alpha-NiS(10-10) surface, d_slab = 9.0 Å | DFT-PBE | work function: 5.4 eV
Hg2In (I4/mmm), (100) surface, 9.2 Å film | optB88-vdW | work function: 4.4 eV
PbHfNP (R3m), two-dimensional (2D) nanosheet, 2 layers thick | PBE+D3(BJ) (remark: doubtful) | work function: 5.0 eV
NbS₂, V_Nb⁰ center in a sheet, 36-atom supercell | DFT-PBE | work function: 6.1 eV